Computed values

PBEsol run on vacancy-ordered double perovskite Rb2SnCl6 (Fm-3m) finished: ρ = 3.249 g/cm3, avg. NN distance rNN = 2.695 angstrom, lattice parameter along the a axis = 10.09 angstrom, mean nearest-neighbour distance of Cl = 2.445 angstrom [observed: a = 10.12 Å (K2PtCl6 type (J11))]
MACE-MPA-0 (machine-learned potential) run on tetragonal GaAl₂NP₂ (I4̄m2, no. 119) finished: V/N = 16.6 Å³/atom
PBEsol run on (010) orthorhombic FeCoB₂ surface (Pmc2₁, no. 26), 11.7 Å slab finished: avg. NN distance rNN = 1.929 angstrom, slab thickness d between the centres of the outermost atoms = 10.69 angstrom, minimum atomic pair distance r_min = 1.709 angstrom
WC run on (112̄0) trigonal AgGaO₂ surface (P3m1, no. 156), 4.8 Å slab (remark: doubtful: the cells may differ in a second way, such as a distortion that only some of them made, so their differences needn't come from the stated change) finished: ionization potential (IP) = 6.18 eV
r2SCAN run on triclinic Sb₄SeTe₅ (P1̄, no. 2), Bi_Sb (next to 2 Se and 4 Te), 1 out of 12 finished: substitution energy E_sub = -0.35 eV
PBE+D3 run on CdBiO2Cl (P21/m), sheet, 1 layer finished: ΔHf = -1.10 eV per atom
PBEsol run on tetragonal Sr₂NiWO₆ (I4/m, no. 87), N_O (6-fold site), 1 out of 18 finished: lattice parameter along the a axis = 5.521 angstrom, lattice constant c = 7.818 angstrom, average nearest-neighbor distance at the 2-coordinate dopant site = 1.869 angstrom, per-atom volume change ΔV/V0 = -1.040 %
PBEsol run on (010) monoclinic MgCdZn₂Te₄ surface (Cm, no. 8), 6.6 Å slab finished: electron affinity χ = 3.66 eV